1. CuPS (space group #62), temperature: 300: Boltzmann equation in the hybrid HSE06 mean lattice thermal conductivity at 300 K by the Boltzmann equation in HSE06 8.40 W/(m K), mean width of the phonons, as a share of their frequency, at 300 K by the Boltzmann equation in HSE06 2.34 %, share of the lattice thermal conductivity that is tunnelling between modes at 300 K by the Boltzmann equation in HSE06 1.96 %
2. Ga4HgP4Se (space group #160): DFT-HSE06 magnetic moment 0.00 μB per atom